Calculated properties

tetragonal ordered Mo0.5W2.5Co (P-4m2); DFT-PBEsol; energy of mixing ΔE_mix (reference states: Mo3Co and W3Co, both in space group Pm-3n): -2.334 meV atom⁻¹; Poisson's ratio νH in the Hill approximation: 0.297; polycrystalline longitudinal sound velocity: 5.423 km s⁻¹; transverse elastic wave velocity in the polycrystal: 2.914 km s⁻¹; elastic Debye temperature θD: 398.5 K